First-principles data

With HSE06 hybrid DFT, we obtain for rhombohedral barium germanate (BaGeO<sub>3</sub>) [#148] a calculated least direct gap of 5.17 eV. With VASP (PBEsol with hybrid band edges), we obtain for an InAs–GaAs alloy (47% GaAs) with carbon doping of 10^16.1 cm⁻³, grown at 500 °C (anion share 0.6, hydrogen pressure 10^−1 bar) and post-annealed at 400 °C (remark: an upper limit) a log10 of the solubility per cm³ of 10.00. Calculations on sulvanite (Cu<sub>3</sub>VS<sub>4</sub>) with HSE06 hybrid DFT yield a calculated least direct gap of 2.38 eV. Calculations on MoC/HfO<sub>2</sub>/SiO<sub>2</sub> (t_HfO<sub>2</sub> = 1.8 nm, t_SiO<sub>2</sub> = 0.7 nm, cap plane: 2 Al) with DFT (PBE) yield a work of separation of 5.21 J/m². Calculations on the hexagonal CsPd<sub>3</sub>Hg<sub>5</sub>(0001) surface [#191] with r2SCAN meta-GGA yield a work function of 2.40 eV. With r2SCAN+rVV10, we obtain for the hexagonal Ra<sub>2</sub>RuH<sub>6</sub>(10-10) surface [#186] a surface energy of 0.76 J/m². Calculations on tetragonal Tl<sub>5</sub>Se<sub>2</sub>Br [#140] with HSE06+D3 yield a volume of 29.0 Å³ per atom. With r2SCANh, we obtain for hexagonal La<sub>3</sub>CuGaS<sub>7</sub> [#173] a largest atomic moment of 0.05 μB and a magnetisation of 0.01 T. With r2SCAN meta-GGA, we obtain for rhombohedral Mo<sub>3</sub>Re<sub>2</sub>Os<sub>2</sub>C<sub>4</sub> [#160] a density of 14.48 g/cm³, an energy above competing phases of 46 meV/atom, a cohesive energy of 7.23 eV/atom and a states at Fermi level of 0.26 per eV per atom. With r2SCAN+rVV10, we obtain for the tetragonal ThPt<sub>2</sub>Ge<sub>2</sub>(103) surface [#139] a work function of 4.17 eV. Calculations on a neutral vacant zinc site (Va<sub>Zn</sub>) in tetragonal Pt<sub>2</sub>CuZn [#123] (Zn-rich) with r2SCAN meta-GGA yield a defect formation energy of 2.52 eV. With our DFT code (r2SCAN), we obtain for ZnTe containing 10^16.9 Cu atoms/cm³, grown at 520 °C and anion richness 1 (0 = anion-poor, 1 = anion-rich) (remark: an upper limit) a log10 of the compensating charge per cm³ of 12. With r2SCAN meta-GGA, we obtain for hexagonal ThRuAl [#189] an energy of formation of -0.65 eV per atom. With DFT (PBE), we obtain for NiPtAl2 [Fm-3m] a density of 9.46 g/cm³, an energy above competing phases of 36 meV/atom, a cohesive energy of 5.10 eV/atom and a states at Fermi level of 0.39 per eV per atom. Calculations on orthorhombic Sm<sub>2</sub>Bi<sub>4</sub>O<sub>9</sub> [#18] (no spin) with r2SCAN meta-GGA yield an energy of formation of -2.09 eV per atom. With r2SCAN+rVV10, we obtain for monoclinic zinc hydroxide (Zn(OH)<sub>2</sub>) [#14] a net moment of 0.00 μB per atom. Calculations on tetragonal KNa<sub>2</sub>TaTe<sub>4</sub> [#121] with r2SCAN+rVV10 yield a volume of 33.5 Å³ per atom. Calculations on orthorhombic Ir<sub>2</sub>GaB [#38] with r2SCAN meta-GGA yield a volume of 12.4 Å³ per atom. With r2SCAN meta-GGA, we obtain for NpAl3 [Pm-3m] a density of 6.80 g/cm³, an energy above competing phases of 30 meV/atom, a cohesive energy of 4.13 eV/atom and a states at Fermi level of 0.48 per eV per atom. Measurements on it find a density of 6.817 g/cm³ (X-ray density). With VASP (PBEsol with hybrid band edges), we obtain for SnSe, doped with 10^16 cm⁻³ K, grown at 320 °C with anion share 1 a log10 of the holes per cm³ of 18.13 and a supersaturation of -0.342 eV. Calculations on BP doped to 10^19.2 cm⁻³ with beryllium, grown at 1100 °C in 10^−2 bar of hydrogen with the anion chemical potential a fraction 0.8 of the way from the anion-poor to the anion-rich limit, and subsequently annealed at 925 °C with VASP (PBEsol) yield a log10 of the holes per cm³ of 19.20, an acceptor level of 0.0710 eV, a log10 of the solubility per cm³ of 19.09 and a supersaturation of 0.0439 eV. With RPBE, we obtain for the hexagonal BaPt(10-10) surface [#194] an adsorption energy of H by RPBE of -0.31 eV, an adsorption energy of CO by RPBE of -1.58 eV and an adsorption energy of H less that of CO by RPBE of 1.26 eV. Calculations on the (331) surface of MgAl2O4 spinel [Fd-3m] with r2SCAN meta-GGA (remark: may be polar) yield a surface energy of 2.23 J/m². In experiments on MgAl2O4 (spinel, Fd-3m), the mean surface energy is 1.8 J/m² (surface enthalpy, derived indirectly, oxide melt solution calorimetry). With r2SCAN+rVV10, we obtain for the orthorhombic CaLa<sub>2</sub>Pt<sub>2</sub>(111) surface [#65] a work function of 2.72 eV.